Calculated properties

Calculations on the elementary step SiH3CH2CHCH2* → CH2CHCH2* + SiH3* on Si-terminated PtSi(011) (b < a < c setting) with RPBE//rev-vdW-DF2 (remark: not checked against measurements) yield a ΔE of reaction with adsorbates at infinite separation of -0.48 eV.
With scalar-relativistic LDA, we obtain for an isolated pair of neutral Si and Ca atoms (lowest electronic state found, head-on collision, by centre-of-mass energy) (remark: not checked against measurements) a minimum interatomic separation R_min in a collision at 1 eV of 1.908 Å, a minimum interatomic separation R_min in a collision at 3 eV of 1.727 Å, a minimum interatomic separation R_min in a collision at 10 eV of 1.463 Å, a minimum interatomic separation R_min in a collision at 30 eV of 1.212 Å, a minimum interatomic separation R_min in a collision at 100 eV of 0.942 Å and a minimum interatomic separation R_min in a collision at 300 eV of 0.661 Å.
With DFT (r2SCAN), we obtain for interstitial O2 in low-density a-InGaZnO4 (4.75 g/cm³) (charge -2, as a peroxide ion, with O bonded to Ga at 1.85 Å, and O bonded to Ga at 2.09 Å, In at 2.14 Å) (remark: a learned potential made the glass; in a larger cell the conduction band may take its electrons) an O–O bond length of 1.474 Å, a harmonic wavenumber of the highest localised defect vibration (host immobilised) of 887 cm⁻¹ and a mean QTAIM charge of those O atoms of -0.69 e.
Calculations on interstitial N (N_{i}) diffusion in 4H-silicon carbide (path: the lowest for long-range travel within one plane, charge -1) with hybrid DFT (HSE06) (remark: not checked against measurements) yield an activation energy for migration of 2.68 eV.
Calculations on Gd_{Si} in sinoite (disilicon dinitride oxide) with DFT (r2SCAN) yield a N_unpaired (excluding 4f, q = +3) of 0.0, a N_unpaired (excluding 4f, q = 0) of 1 and a N_unpaired (excluding 4f, q = -1) of 0.0.
Calculations on SiMe3Cl adsorbed on Ge(100)-(2×1), with one OH and one H on each dimer, and every OH on the same side of the row (associative (non-dissociative) adsorption at 0.78 nm⁻²) with HSE06-D3//r²SCAN+rVV10 (remark: not checked against measurements; at best metastable, as a reacted form is lower in r2SCAN+rVV10) yield an adsorption energy, defined as E(adsorbate/surface) − E(surface) − E(free adsorbate) of -0.56 eV.
Calculations on HfCl4 adsorbed on Rh(111) (clean surface) (in-plane cell area 0.99 nm²) with transition-state theory on rev-vdW-DF2//r²SCAN+rVV10 (remark: this method missed its lab check on desorption; its electronic state is in doubt; r2SCAN+rVV10's magnetism here may be an artefact) yield a molecular desorption activation energy from the local Arrhenius slope at 250 °C of 2.02 eV, a log10(k_des/s⁻¹) for molecular desorption at 150 °C of -7.0, a log10(k_des/s⁻¹) for molecular desorption at 250 °C of -2.4, a log10(k_des/s⁻¹) for molecular desorption at 350 °C of 0.7 and a log10(k_des/s⁻¹) for molecular desorption at 450 °C of 3.0.
Calculations on gaseous BCl2(OiPr) (name: dichloro(isopropoxy)borane) with ωB97M-V//ωB97X-D3(BJ) (remark: the ion is at best metastable) yield a boron 2p content of the orbital containing the added electron in the relaxed negative ion of 37 %, a boron 2s content of the orbital containing the added electron in the relaxed negative ion of 21 %, a chlorine 3p content of the orbital containing the added electron in the relaxed negative ion of 17 %, an oxygen 2p content of the orbital containing the added electron in the relaxed negative ion of 8 %, a fraction of the relaxed anion's excess-electron orbital outside the occupied free-atom shells of 15 % and an RMS orbital radius of the additional electron in the relaxed negative ion of 1.9 Å.
With r²SCAN+rVV10//rev-vdW-DF2, we obtain for the reaction chain-C6* → 2 CCC* on Si-terminated MnP-type RhSi(011) (axes b < a < c) (chain-C6: a chain of bare carbon atoms) (remark: not checked against measurements) a ΔE of reaction with adsorbates at infinite separation of 1.02 eV.
With HISS + one-dimensional multiphonon theory with HSE06 coupling, we obtain for P_{Si} in β-silicon nitride (total magnetic moment 1 μB for q = 0 and 0 μB for q = -1, metastable configuration at q = 0) (remark: one charge is never the lowest (negative U); it has rearranged away from the named sites; one vibration describes it poorly; from an extrapolated curve; other routes probably dominate; such values missed their lab check badly, and real capture can be far faster) a hole-capture cross section of the -1 charge state at 300 K, direct multiphonon process of 1.1e-18 cm².
With r²SCAN+rVV10, we obtain for Ge_{As} in monoclinic arsenic telluride (at the 4i position with 6 Te nearest neighbours at 2.87 Å on average) a shortest Ge–Te separation, defect charge +1 of 2.58 Å, a displacement of Ge from the lattice site in charge state +1 of 0.91 Å, a shortest Ge–Te separation, defect charge -1 of 2.80 Å and a displacement of Ge from the lattice site in charge state -1 of 0.07 Å.
Calculations on Al5Mo (R-3c) (0.2 at.% Mo-rich) with r²SCAN + dilute-defect thermodynamics (remark: this method missed its lab check on diffusion in compounds) yield a c-axis effective activation energy for diffusion mediated by Al vacancies at 300 °C, E_f + Em of 1.29 eV and an apparent c-axis diffusion activation energy at 300 °C, Mo antisite–vacancy complex mechanism, formation plus migration of 2.69 eV.